monoclinic Cd3 S1 Se3 Zn1 (space group Pm), +1.6% isotropic strain within the (001) plane by PET-OMat-S (machine-learned potential) → volume 27.8 Å³ per atom